Calculated properties

Fe segregated at the Σ5 (210)[001] symmetric tilt grain boundary in fcc Cu, solute on the roomiest Cu site, 0.86 nm² of boundary per solute atom | DFT-r2SCAN (remark: this method missed its lab check) | E_seg relative to a substitutional site in bulk Cu (negative if bound) -0.09 eV